First-principles data

Ac2Se6Tl2Zr (C2/m) by r²SCAN+rVV10 → electrons per atom (filled shells, Tl 6s) 1.9, band centre from the valence band top (filled shells, Tl 6s) -4.45 eV, electrons per atom (filled shells, Tl 6p) 0.9, electrons per atom (filled shells, Ac 6d) 1.8, electrons per atom (filled shells, Ac 5f) 0.4, band centre from the valence band top (filled shells, Ac 5f) -2.45 eV
Al8PdSc2 (P4/mmm) by DFT (r2SCAN) → states at the Fermi level per eV per atom of its element (Sc 3d) 0.53, states at the Fermi level per eV per atom of its element (Pd 4d) 0.11, states at the Fermi level per eV per atom of its element (Al 3p) 0.19
La2NaO6Rh (P21/c) by DFT (r2SCAN) → quadrupole coupling size (La) 53.5 MHz, highest NQR line (La) 11.4 MHz, field gradient Vzz (Rh) 14.8 ×10²¹ V/m², field gradient's asymmetry (Rh) 0.14
GeMg2Zn3 (R-3m) by DFT (r2SCAN) → permittivity at 633 nm (ε1) -23, permittivity at 633 nm (ε2) 26
CuKNa4O2Te (P4/mmm) by DFT (r2SCAN) → mean Bader charge (K) 0.74 e, mean Bader charge (Na) 0.84 e, mean Bader charge (Cu) 0.25 e, mean Bader charge (O) -1.40 e, mean Bader charge (Te) -1.57 e
CeHgPd (P-62m) by DFT (r2SCAN) → volume 23.1 Å³ per atom
KO2PaS (P4mm) by DFT (r2SCAN) → hole mass (in the ab plane) 1.2 m_e, hole mass (along c) 1.7 m_e
CaPt2Y (Pmn21) by DFT (r2SCAN) → elastic constant (C11) 127 GPa, elastic constant (C12) 70.3 GPa, elastic constant (C13) 82.1 GPa, elastic constant (C22) 106 GPa, elastic constant (C23) 53.9 GPa, elastic constant (C33) 138 GPa
SrPdO3 (R-3c) by r²SCAN shifted to the HSE06 gap → calculated onset above band gap 0.12 eV, onset of direct absorption at 10 per μm 1.52 eV, direct absorption at 589 nm 73 per μm, efficiency of an ideal solar cell 0.5 μm thick by direct absorption 29.7 %
HfInRh2 (P4/mmm) by DFT (r2SCAN) → volume 16.8 Å³ per atom
BiCa2NiO6 (P21/m) by r²SCAN+U → calculated whole band gap of the insulating spin 1.71 eV
BaF6InK (P-31c) by DFT (r2SCAN) → hole mass (in the ab plane) 17 m_e, hole mass (along c) 5.2 m_e
CoMg2NpO6 (R3) by r²SCAN+U → site moments (Co) 2.58 μB, site moments (Np) 1.17 μB
CoGaNd3S7 (P63) by r²SCAN shifted to the HSE06 gap → refractive index at 589 nm (across c) 2.64, refractive index at 589 nm (along c) 2.94
As4Au3CuSr2 (P-4m2) by DFT (r2SCAN) → calculated band gap with spin-orbit coupling 0.00 eV
Mg6RuTe2 (P-62m) by DFT (r2SCAN) → electrons per atom (filled shells, Ru 4d) 8.3, band centre from the Fermi level (filled shells, Ru 4d) -1.34 eV, electrons per atom (filled shells, Te 5s) 1.9, band centre from the Fermi level (filled shells, Te 5s) -11.82 eV, electrons per atom (filled shells, Te 5p) 5.3, band centre from the Fermi level (filled shells, Te 5p) -3.46 eV
Hf2ZnZr (P4/mmm) by DFT (r2SCAN) → mean Bader charge (Hf) 0.31 e, mean Bader charge (Zr) 0.55 e, mean Bader charge (Zn) -1.17 e
ScCuZnIn (F-43m) by DFT (r2SCAN) → unscreened plasma energy of free electrons 5.59 eV, lowest plasmon 13.00 eV, sunlight absorbed by an opaque piece 45 %, daylight through a 10 nm film 21 %, mean interband ε2 from 800 to 2500 nm 9.4
Fe2Se3 (C2/m) by DFT (r2SCAN) → states at the Fermi level 0.21 per eV per atom
BaO3Sn2 (Pnna) by r²SCAN+SOC → valence spin splitting 0.00 meV, valence spin splitting coefficient α 0.00 eV Å, conduction spin splitting 0.00 meV, conduction spin splitting coefficient α 0.00 eV Å
Ag2Ba4Ir (C2/m) by DFT (r2SCAN) → unscreened plasma energy of free electrons 2.30 eV, least unscreened plasma energy over polarisations 1.81 eV, lowest plasmon 7.84 eV, sunlight absorbed by an opaque piece 52 %, daylight through a 10 nm film 37 %, width of hyperbolic range 0.00 eV
La2Rh4PtB4 (Fmmm) by DFT (r2SCAN) → interband ε2 (0.5 eV) 38, interband ε2 (0.75 eV) 25, interband ε2 (1 eV) 24, interband ε2 (1.25 eV) 27, interband ε2 (1.5 eV) 22, interband ε2 (2 eV) 17
Al2Au4Sr3 (C2/m) by DFT (r2SCAN) → calculated band gap 0.00 eV
Cl4F2K2Os (I4/mmm) by r²SCAN+rVV10 → energy of formation -1.83 eV per atom
BrCl3Cu2 (C2/m) by r²SCAN+U+rVV10 → electrons per atom (filled shells, Cu 3d) 9.4, band centre from the valence band top (filled shells, Cu 3d) -3.91 eV, electrons per atom (filled shells, Br 4p) 5.4, band centre from the valence band top (filled shells, Br 4p) -2.42 eV, electrons per atom (filled shells, Cl 3p) 5.5, band centre from the valence band top (filled shells, Cl 3p) -2.88 eV
La5Ni2Si (I4/mcm) by DFT (r2SCAN) → interband ε2 (3 eV) 12, interband ε2 (5 eV) 5.7
SSb3Te4Y8 (R-3m) by r²SCAN+rVV10 → electrons per atom (filled shells, Y 4d) 2.1, band centre from the Fermi level (filled shells, Y 4d) -3.27 eV, electrons per atom (filled shells, Sb 5s) 1.5, band centre from the Fermi level (filled shells, Sb 5s) -10.02 eV, electrons per atom (filled shells, Sb 5p) 3.9, band centre from the Fermi level (filled shells, Sb 5p) -3.08 eV
AlO22Sr2V11 (Amm2) by r²SCAN+U → distance to the next valence band of its spin 0.00 eV
Ag2GaSbTe4 (Fmm2) by hybrid DFT (HSE06) → calculated least direct gap 0.36 eV, calculated band gap with spin-orbit coupling 0.00 eV
AgTcCl4 (P-1) by r²SCAN+rVV10 → electron mass (at 15° from c) 8.0 m_e, electron mass (at 17° from the normal to the bc plane) 12 m_e
Ba2PaO3N (Immm) by DFT (r2SCAN) → nearest neighbours (Pa–N) 2.19 Å, nearest neighbours (Pa–O) 2.22 Å, nearest neighbours (Ba–O) 2.57 Å
Nb3Si4Y2 (P41212) by DFT (r2SCAN) → bulk modulus 146 GPa